Simulation summary

1. bare AlN(101̄0) surface, ordered monolayer of the thiol C7H8S (R-SH → RS* + H*, R = benzyl, H* on a surface anion), surface density 4.32 molecules per nm², 2 in each cell: optB88-vdW on rev-vdW-DF2 geometries (remark: not checked against measurements) energy change per molecule on reaction of the gas with the uncoated surface (negative if energy is released) -3.53 eV
2. silicon (100) surface in the 2×1 reconstruction with one fluorine atom bonded to each dimer atom, N atom (in C2H6N; bonded to 2 C, and to Si of the surface) of reacted ZrCp(NMe2)3 (split into C9H17FN2Zr (with F from the slab, on F) and C2H6N (on Si)), 0.85 nm⁻² coverage: PBEsol ΔSCF on r²SCAN+rVV10 geometries (remark: not checked against measurements; other products may be lower) N 1s CLS relative to gas-phase ZrCp(NMe2)3 reference (N bonded to 2 C and Zr, mean over 3 atoms) 1.12 eV
3. porous low-k organosilicate glass (SiCOH) with two methyl groups per three Si atoms (simulated as Si₂₇C₁₈O₄₅H₅₄), one NO molecule, static geometry at the minimum-energy site of one simulation cell, centre 2.78 Å from the closest atom of the guest-free glass, closest contact O···H = 2.70 Å: r²SCAN+rVV10 (remark: the glass is a bond-switching model; the search can miss sites where the gas takes an electron or reacts) highest harmonic frequency of the guest (host atoms fixed) 1970 1/cm, 2nd highest guest harmonic frequency in the frozen-host approximation 140 1/cm, 3rd largest harmonic wavenumber of the guest species with the host immobilized 90 1/cm, 4th highest harmonic eigenfrequency of the guest with the glass immobilised 80 1/cm, 5th highest harmonic eigenfrequency of the guest with the glass immobilised 60 1/cm
4. a (101) superlattice of rutile TiO2 and GeO2, 3 and 1 cation planes in turn, stress-free, space group P21/c, the ideal rutile cell's axes, single domain at 0 K and fixed strain: GGA-PBEsol (remark: the same calculation in r2SCAN+rVV10 missed its lab check; undoped rutile TiO2 comes out much too soft) static relative permittivity ε_r (lowest principal value) 59.4, second-largest principal static dielectric constant 97.1, ε_static (largest eigenvalue) 275
5. pristine (001) facet of C54-type TiSi₂, Si atom (bonded to 2 Si and 2 Ti of the surface) of reacted SiI4 (split into Si (on Si and Ti) and 4 × I (on Ti)), 0.64 nm⁻² coverage: r²SCAN ΔSCF on r²SCAN+rVV10 geometries (remark: not checked against measurements; the thin slab distorts; the surface is metastable, as it has a lower form; other products may be lower) work-function-corrected Si 2p3/2 binding energy shift vs. Si with 4 bonded I neighbours in SiI₄ vapour (Φ of the adsorbate-free surface added) -6.80 eV, silicon 2p3/2 chemical shift (initial-state part, relative to silicon bonded to 4 I in SiI₄ vapour, after adding the work function of the surface without adsorbates) -4.35 eV, final-state (FS) term of the Si 2p3/2 CLS (ref. Si bound to 4 I in SiI₄ gas, adsorbate-free surface WF added) -2.45 eV
6. amorphous In-Ga oxide (In:Ga = 1:2), O atom (neighbours Ga at 1.87 Å (which has 5 O), In at 2.15 Å (6 O), Ga at 2.17 Å (5 O), In at 2.23 Å (5 O); 2.48 Å from the defect) at interstitial H (charge -1; as H on metal; nearest metals In at 1.8 Å, In at 2.0 Å, Ga at 2.7 Å, Ga at 2.9 Å and Ga at 3.0 Å): r²SCAN (remark: such values missed their lab check; a learned potential made the glass; usually not the lowest form at this charge) ¹⁷O QCC (C_Q) -2.47 MHz, EFG asymmetry parameter η 0.40
7. amorphous Si3N4 with 4.3 NH2 and 4.3 NH per nm², band of the twist of NH2 bonded to Hf and Si (one mode per cell) at the reacting site after the step N-H* + HfCl4 → N-HfCl3* + HCl, 1.2 nm² cell: r²SCAN+rVV10 (remark: one small patch, and a learned potential made the glass; the product may have lower forms) share of the assigned vibration in the band 67 %
8. the reaction Ru(Cp)* → Ru(cyclo[CCHCHCHCH])* + H* on Al/Ru-terminated RuAl(110): harmonic transition-state theory on r²SCAN+rVV10//rev-vdW-DF2 (remark: the same calculation in rev-vdW-DF2 missed its lab check on barriers; an adsorbate's ring lies on the surface, and has nearly left its metal; the slab's lower magnetic state isn't used) log10 of the reverse rate constant in s⁻¹ at 300 °C, per site at unit coverages 3.5